Calculated properties

We ran MACE-MPA-0 (machine-learned potential) on Bi2LiNaO6 (R3, #146) and found that its C44 is 56.43 GPa, its VRH Poisson's ratio is 0.261, its longitudinal sound velocity v_l (polycrystalline) is 4.708 km/s, its polycrystalline shear wave velocity is 2.677 km/s and its Debye temperature from elastic constants is 376.2 K.
We ran MACE-MPA-0 (machine-learned potential) on Al3AsGa2P4 (R3m, #160) and found that its C44 is 36.73 GPa, its VRH Poisson's ratio is 0.295, its H_V (empirical estimate) is 6.287 GPa, its longitudinal sound velocity v_l (polycrystalline) is 6.626 km/s, its polycrystalline shear wave velocity is 3.570 km/s and its Debye temperature from elastic constants is 428.0 K.